First-principles data

According to r2SCAN, hexagonal ZrNiGa [P-62m] has an average volume per atom of 16 Å3/atom.

At the r²SCAN+D3(BJ) level, trigonal Sn5S6Te4 [P3m1] (ε_biax = -0.8% in the (0001) plane) shows an average volume per atom of 26 Å3/atom.

According to GFN1-xTB (tight binding), monoclinic Mo2NbPtSe8 [P2/m] (P = 2 GPa) (remark: doubtful: it relaxed to a cell whose proportions differ from the given one's by over 8%) has an average volume per atom of 19 Å3/atom.

At the PBEsol level, tetragonal Mo2CrPtN [P4/mmm] shows an average volume per atom of 13 Å3/atom.